Computed values

Calculations on the elementary step Si3H8* → SiH3SiH2SiH2* + H* on NiSi(111) (Ni/Si termination) precovered with 1.9 ethylcyclopentadienyl (EtCp) per nm² (in-plane cell area 1.54 nm²) with optB88-vdW//rev-vdW-DF2 (remark: not checked against measurements) yield a reaction energy with each species adsorbed separately of -1.36 eV.
Calculations on SiH3N(C(CH3)(NCH(CH3)2))(CH(CH3)2)* → iPr-amd* + SiH3* on the Co/Si-terminated CoSi2(110) surface (iPr-amd: N,N'-diisopropylacetamidinate) with r²SCAN+rVV10//rev-vdW-DF2 (remark: not checked against measurements; a lower, chelated state may have been missed) yield a reaction energy with each species adsorbed separately of -1.87 eV.
Calculations on the reaction Ni(dmap)* → Ni(CH3N(CH3)CH2C(CH3)O)* + H* on Al-terminated Ni2Al3(10-11) (dmap: 1-dimethylamino-2-propoxide) with rev-vdW-DF2 (remark: this method puts whole depositions too far uphill) yield a reaction energy with each species adsorbed separately of 0.43 eV.
With r²SCAN+rVV10//rev-vdW-DF2, we obtain for TaNI3* + HI* formation from Ta(HI)NI3* on the (10-11) plane of ε-TaN with a terminating N layer (remark: this method puts whole depositions too far uphill) a reaction energy with each species adsorbed separately of -1.09 eV.
Calculations on the reaction O-H* + Ir(acac)3 → O-Ir(acac)2* + Hacac (first ligand exchange) on hydroxyl-terminated α-Al2O3(0001), 15.3 bridging OH per nm² (A = 1.37 nm² per surface cell) with rev-vdW-DF2//r²SCAN+rVV10 (remark: not checked against measurements; a structure isn't fully relaxed) yield a ΔE_rxn from the separated reactants to the separated products, at the most favourable site found of 0.48 eV.
Calculations on the reaction Si-O + H2 → Si-H + H-O of one molecule with one Si-O bond in vitreous Hf2Si2O5N2 (min. found across such bonds) with PBE0-D3(BJ) on r²SCAN+rVV10 geometries (remark: the same calculation in r2SCAN+rVV10 missed its lab check on reaction energies; a learned potential made the glass; the search is unsure in glasses with a metal) yield an energy of the product minus that of the free molecule plus the empty glass of 0.06 eV.
Calculations on the splitting of adsorbed SiHBr3 into adsorbed SiHBr2 and one bromine adatom on the silicon-terminated (10-11) plane of hexagonal MoSi2 with RPBE//rev-vdW-DF2 (remark: not checked against measurements; the surface itself rearranges; a bond is so stretched that an adsorbate may be little more than its pieces) yield a reaction energy with each species adsorbed separately of -0.55 eV.
With r²SCAN+rVV10//rev-vdW-DF2, we obtain for the reaction CH2C* → CHC* + H* on Ir(100) (remark: not checked against measurements) a reaction energy with each species adsorbed separately of -0.43 eV.
Calculations on the Al(C2H5)3Cl + NiCl → Al(C2H5)2Cl + Ni(C2H5)Cl reaction with all species adsorbed on Al-terminated NiAl(100) with r²SCAN+rVV10//rev-vdW-DF2 (remark: this method puts whole depositions too far uphill) yield a reaction energy with each species adsorbed separately of -0.88 eV.
With r²SCAN+rVV10//rev-vdW-DF2, we obtain for the reaction Al(CH3)3* → Al(CH3)2* + CH3* on Al/Sc-terminated Al3Sc(111) precovered with 2.5 Me-amd per nm² (2.03 nm² cell, Me-amd: N,N'-dimethylacetamidinate) (remark: this method puts whole depositions too far uphill; the layer rearranges into a higher form than its reference, and a lower one may exist) a reaction energy with each species adsorbed separately of -0.40 eV.
Calculations on the reaction AlCl* → Al* + Cl* on Al/Cu-terminated θ-CuAl2(101) with optB88-vdW//rev-vdW-DF2 (remark: this method puts whole depositions too far uphill) yield a reaction energy with each species adsorbed separately of 0.01 eV.
Calculations on the reaction Si-Si + HCl → Si-Cl + H-Si of one molecule with one Si-Si bond in amorphous Si40O70 cell representing SiOₓ at x = 1.75 (at one 2.35 Å bond selected for low transition-state energy, attacked Si coordinated by 3 O and 1 Si, leaving Si by 3 O and 1 Si, its other bonds at 102°, 103° and 132° to the breaking bond) with r²SCAN+rVV10 (remark: this method missed its lab check on reaction energies; the glass is a bond-switching model) yield an energy of the product minus that of the free molecule plus the empty glass of 0.14 eV.
Calculations on the reaction SiH3CH3* → CH3* + SiH3* on Si-terminated MnP-type RhSi(011) (axes b < a < c) precovered with 4.4 PF3 per nm² (in-plane cell area 1.58 nm²) with r²SCAN+rVV10//rev-vdW-DF2 (remark: not checked against measurements) yield a reaction energy with each species adsorbed separately of -0.56 eV.
With r²SCAN+rVV10//rev-vdW-DF2, we obtain for the surface reaction CHCHC* → CHC* + CH* on the Si termination of HfSi(210) indexed with b < c < a (remark: not checked against measurements) a reaction energy with each species adsorbed separately of 0.64 eV.
Calculations on the step in which adsorbed Rh(CH2CHCH2)(CO)2 and adsorbed O react to give adsorbed Rh(CO)2 and adsorbed CH2CH(CH2)O on Rh(100) with r²SCAN+rVV10//rev-vdW-DF2 (remark: this method puts whole depositions too far uphill) yield a reaction energy with each species adsorbed separately of 0.34 eV.
Calculations on the etch step (*N)2SiF2 + HF(g) → (*N)SiF3 + *NH (HF breaking the Si-N back bond; once the site has reacted with 1 HF; the site also has a dative bond to *NH2) on NH2/NH-terminated β-Si3N4(0001) (6.0 and 6.0 nm⁻², respectively) (surface area of 1.50 nm² per cell) with r²SCAN+rVV10 (remark: not checked against measurements; other bonds change too) yield an energy change of reaction from isolated reactants to product, best site found of -1.63 eV.